Simulation summary

ensemble Monte Carlo (on r2SCAN's valleys corrected by HSE06) run on Li2MgSe2 (space group #160), bands: hse06, direction: fastest, kelvin: 300, field: 100, length: 50 finished: electron drift velocity at 100 kV/cm = 0.90 10⁷ cm/s, average electron energy at 100 kV/cm = 0.065 eV, mean electron velocity over the first 50 nm of travel (E = 100 kV/cm) = 0.85 10⁷ cm/s, electron mobility parallel to the electric field (Monte Carlo) = 120 cm²/Vs
ensemble Monte Carlo (on r2SCAN's valleys corrected by HSE06) run on LiYCd2Te4 (space group #156), bands: hse06, direction: fastest, kelvin: 300, field: 100, length: 50 finished: electron drift velocity at 100 kV/cm = 0.40 10⁷ cm/s, average electron energy at 100 kV/cm = 0.056 eV, mean electron velocity over the first 50 nm of travel (E = 100 kV/cm) = 0.39 10⁷ cm/s, electron mobility parallel to the electric field (Monte Carlo) = 45 cm²/Vs